Calculated properties

Formula	Functional	Remark	Result
interface of Mg0.375Cd0.0625Zn0.5625O with zinc oxide on ZnO(0001)	HSE06 + SOC	-	conduction band step from Mg0.375Cd0.0625Zn0.5625O to ZnO -0.306 eV; computed bandgap of Mg0.375Cd0.0625Zn0.5625O 3.101 eV; computed bandgap of ZnO 2.472 eV
Fddd TiGe2(001) on P63/mmc Zr2N2S(0001)	r²SCAN+rVV10 with HSE06 band edges	this method failed a lab check: a barrier's change between two metals on one substrate	n-type Schottky barrier height -0.05 eV; p-type Schottky barrier height 1.48 eV
chalcopyrite copper aluminum ditelluride (001) covered by hexagonal lanthanum fluoride selenide (10-10)	r²SCAN+rVV10 with HSE06 band edges	-	valence band step from CuAlTe2 to LaSeF 0.42 eV; conduction band step from CuAlTe2 to LaSeF 0.76 eV
hexagonal zirconium(10-10)/cubic cesium lead fluoride (100) junction	r²SCAN+rVV10	-	minimum distance across the interface d_min 1.99 Å; interface dipole potential step ΔV 0.11 eV